{"compound": "cubic LiTiCoSn", "space_group": "F4̄3m, No. 216", "system": "compare: mixture", "method": "BEEF-vdW", "energy of formation ΔE_f at the BEEF-vdW level [eV atom⁻¹]": -0.382, "σ(ΔE_f) over the BEEF-vdW ensemble [eV atom⁻¹]": 0.090, "spread of ΔE = E − E(competing-phase mixture) [meV per atom]": 39, "share of ensemble functionals that energetically favor it over the mixture of competing phases [%]": 67}
{"compound": "Ba3Sc2O6", "space_group": "I4/mmm", "system": "compare: mixture", "method": "BEEF-vdW", "energy of formation ΔE_f at the BEEF-vdW level [eV atom⁻¹]": -3.129, "σ(ΔE_f) over the BEEF-vdW ensemble [eV atom⁻¹]": 0.318, "spread of ΔE = E − E(competing-phase mixture) [meV per atom]": 9, "share of ensemble functionals that energetically favor it over the mixture of competing phases [%]": 99}
{"compound": "orthorhombic Al₄SiC₄", "space_group": "Pnma, No. 62", "system": "compare: mixture", "method": "BEEF-vdW", "energy of formation ΔE_f at the BEEF-vdW level [eV atom⁻¹]": -0.100, "σ(ΔE_f) over the BEEF-vdW ensemble [eV atom⁻¹]": 0.203, "spread of ΔE = E − E(competing-phase mixture) [meV per atom]": 2, "share of ensemble functionals that energetically favor it over the mixture of competing phases [%]": 0.00}
{"compound": "Mg7Hf(BO3)6", "space_group": "R-3", "system": "compare: mixture", "method": "BEEF-vdW", "energy of formation ΔE_f at the BEEF-vdW level [eV atom⁻¹]": -2.706, "σ(ΔE_f) over the BEEF-vdW ensemble [eV atom⁻¹]": 0.287, "spread of ΔE = E − E(competing-phase mixture) [meV per atom]": 7, "share of ensemble functionals that energetically favor it over the mixture of competing phases [%]": 0.00}
{"compound": "orthorhombic Mg₅TeSe₄", "space_group": "Immm, No. 71", "system": "compare: mixture", "method": "BEEF-vdW", "energy of formation ΔE_f at the BEEF-vdW level [eV atom⁻¹]": -1.134, "σ(ΔE_f) over the BEEF-vdW ensemble [eV atom⁻¹]": 0.162, "spread of ΔE = E − E(competing-phase mixture) [meV per atom]": 61, "share of ensemble functionals that energetically favor it over the mixture of competing phases [%]": 11}
{"compound": "orthorhombic CoB", "space_group": "Pnma, No. 62", "system": "compare: elements", "method": "BEEF-vdW", "energy of formation ΔE_f at the BEEF-vdW level [eV atom⁻¹]": -0.339, "σ(ΔE_f) over the BEEF-vdW ensemble [eV atom⁻¹]": 0.107}
{"compound": "LaCCl", "space_group": "C2/m", "system": "compare: mixture", "method": "BEEF-vdW", "energy of formation ΔE_f at the BEEF-vdW level [eV atom⁻¹]": -1.383, "σ(ΔE_f) over the BEEF-vdW ensemble [eV atom⁻¹]": 0.148, "spread of ΔE = E − E(competing-phase mixture) [meV per atom]": 24, "share of ensemble functionals that energetically favor it over the mixture of competing phases [%]": 45}
{"compound": "tetragonal HfCuSi₂", "space_group": "P4/nmm, No. 129", "system": "compare: mixture", "method": "BEEF-vdW", "energy of formation ΔE_f at the BEEF-vdW level [eV atom⁻¹]": -0.430, "σ(ΔE_f) over the BEEF-vdW ensemble [eV atom⁻¹]": 0.156, "spread of ΔE = E − E(competing-phase mixture) [meV per atom]": 12, "share of ensemble functionals that energetically favor it over the mixture of competing phases [%]": 42}